Formula, Space group, System, Functional, Remark, Result, lab value
tetragonal scandium orthotantalate, "P-4m2, No. 115", lattice fixed to that of YTaO4, PBEsol, -, "calculated direct gap Eg,dir 2.757 eV", -
orthorhombic CsLaSi4, "Pmmm, No. 47", -, PET-OMat-S (machine-learned potential), -, lowest optical phonon frequency at Γ (imaginary shown as negative) 45.71 cm⁻¹, -
orthorhombic ZrTiSi4, "Amm2, No. 38", "ε_[010] = -0.5%, uniaxial", PBE, -, atomic volume 16 Å³ per atom, -
tetragonal Pt2CuAl, "P4/mmm, No. 123", "ε_[001] = +3.6%, uniaxial", EAM (force field), doubtful: it relaxed to a cell whose proportions differ from the given one's by over 8%, ΔE vs. the undeformed cell 6.786 meV atom⁻¹; σ_uniaxial (tensile > 0) 4.429 GPa, -
hexagonal AlB5N6, "P-62m, No. 189", "-4.5% strain along the [1-100] axis, no transverse cell relaxation", PET-OMat-S+D3(BJ) (machine-learned potential), -, ΔE vs. the undeformed cell 48.37 meV atom⁻¹; σ_uniaxial (tensile > 0) -37.87 GPa, -
Al, Fm-3m, -, r²SCAN, -, K0 93 GPa, bulk modulus = 72.2 GPa (300 K)
monoclinic In4PAs2Sb, "Pm, No. 6", -, PBE, doubtful: it includes the strain energy of another functional's geometry, enthalpy of formation -0.2 eV atom⁻¹, -
tetragonal LaPd2Ge2, "I4/mmm, No. 139", "ε_[100] = +2%, uniaxial", SevenNet-0 (machine-learned potential), -, ΔE vs. the undeformed cell 1.734 meV atom⁻¹; σ_uniaxial (tensile > 0) 1.402 GPa, -
orthorhombic EuZrSe3, "Pnma, No. 62", -, PBE+U, -, magnetization M 1.4 μB per atom, -
orthorhombic HfMoN, "Pmn21, No. 31", -, PET-OMAD-S (machine-learned potential), without LO-TO splitting, highest-frequency Γ mode without LO–TO splitting 586 cm⁻¹, -
GeSi3O8, P3, -, HSE06@PBE, -, calculated E_gap 6.3 eV, -
ZrRh, Pm-3m, -, PBEsol, -, average DOS within approximately ±0.2 eV of the Fermi level 0.929 states/eV per atom; Fermi-surface average of vF 5.613 10⁵ m/s, -
GdN, Fm-3m, at 12 GPa, WC, -, magnetization M 3.5 μB per atom, GdN (Fm-3m) at ambient pressure: saturation moment per atom = 3.5 μB
rhombohedral Mg2GeSnO6, "R3, No. 146", -, SevenNet-0+D3(BJ) (machine-learned potential), -, atomic volume 11 Å³ per atom, -
orthorhombic CoNiGeSi, "Pmm2, No. 25", "+2.4% biaxial strain in (010), no Poisson relaxation", PBEsol, -, average DOS within approximately ±0.2 eV of the Fermi level 0.452 states/eV per atom; Fermi-surface average of vF 3.448 10⁵ m/s; spin polarization near the Fermi level -40.20 %; maximum spin magnetic moment on a single atom 0.365 μB; ΔE vs. the undeformed cell 13.71 meV atom⁻¹; mean in-plane stress σ∥ (positive = tensile) 8.481 GPa, -
rock-salt calcium monosulfide, -, "(001) biaxial strain, ε = -0.75%", PBE, -, lowest optical phonon frequency at Γ (imaginary shown as negative) 209.1 cm⁻¹; one-third of the trace of the high-frequency dielectric tensor 5.051; zero-frequency electronic refractive index (directional average) 2.248; signed birefringence (nε − nω) -0.007, -
cubic RePtNiGa, "F-43m, No. 216", lattice fixed to that of MnPtNiGa, PBEsol, -, magnetization M 0.0 μB per atom, -
rhombohedral FeNi, "R-3m, No. 166", -, EAM (force field), -, energy per atom referenced to the CsCl-type structure -4.94 meV atom⁻¹, -
orthorhombic Eu6FeNiTl, "Immm, No. 71", -, PBE+U, -, maximum spin magnetic moment on a single atom 6.850 μB, -
Zn4SSe3, R3m, -, PBEsol, -, calculated E_gap 1.3 eV, -
cubic BaSnO3, Pm-3m, -, PBE, -, enthalpy of formation -2.2 eV atom⁻¹, -
rhombohedral Y4Ti3SnO14, "R-3m, No. 166", [1-100]–[11-20] shear strain: +4.5%, r²SCAN, -, electron effective mass 1.56 m0, -
cubic IrFeCoSi, "F-43m, No. 216", -, WC, -, average DOS within approximately ±0.2 eV of the Fermi level 1.086 states/eV per atom; Fermi-surface average of vF 2.428 10⁵ m/s; spin polarization near the Fermi level -60.94 %; maximum spin magnetic moment on a single atom 2.628 μB, -
orthorhombic yttrium orthoniobate, "Cmmm, No. 65", under 1.5 GPa, PBE, -, directional harmonic mean hole mass ⟨1/mh*⟩⁻¹ 2.390 m0, -